First-principles data

According to vdW-DF2, CH2 on clean CoSi2(111) with a Si-Co-Si trilayer termination (0.91 intact molecules per nm²) has a shortest C-Si bond length between adsorbate and surface of 1.83 Å.
According to rev-vdW-DF2, CH2CHCHCH2(ads) on Si-terminated TiSi2(111), C54 phase has a minimum adsorbate–surface C–Si distance of 1.92 Å and a maximum C-C bond length within the adsorbate of 1.49 Å.